At the DFT (PBEsol) level, a (110)-oriented TaMoNiAl surface (F4̄3m) (6.5 Å thick film) shows an electronic DOS in a window of about ±0.2 eV centered on the Fermi energy of 1.075 states/eV per atom.
According to r2SCAN+SOC, BaIrGa2 (R-3m) has an electronic DOS in a window of about ±0.2 eV centered on the Fermi energy of 0.628 states/eV per atom and an average v_F of 5.141 10⁵ m/s.
According to r2SCAN meta-GGA, a (100)-oriented SrAg₂Bi₂ surface (P4/nmm) (7.1 Å thick film) has an electronic DOS in a window of about ±0.2 eV centered on the Fermi energy of 0.432 states/eV per atom.
According to HSE06 hybrid DFT, RuIr₄ (R3̄m) has an electronic DOS in a window of about ±0.2 eV centered on the Fermi energy of 0.699 states/eV per atom.
At the DFT-LDA level, the (001) surface of Zr3Ga3Al (C2/m) (12.6 Å film) shows an electronic DOS in a window of about ±0.2 eV centered on the Fermi energy of 0.574 states/eV per atom.
At the HSE06 hybrid DFT level, the (11-20) surface of PtAu3 (R-3m) (8.5 Å film) (remark: doubtful) shows an electronic DOS in a window of about ±0.2 eV centered on the Fermi energy of 0.312 states/eV per atom.
At the HSE06 hybrid DFT level, a (11-20) film of Au2InSn (about 8 Å thick (on the ordered crystal's own axes), with Al for the outermost In) shows an electronic DOS in a window of about ±0.2 eV centered on the Fermi energy of 0.237 states/eV per atom.
According to MS-B86bl, the (10-10) surface of TiPdAl (P63/mmc) (7.7 Å film) has an electronic DOS in a window of about ±0.2 eV centered on the Fermi energy of 0.953 states/eV per atom.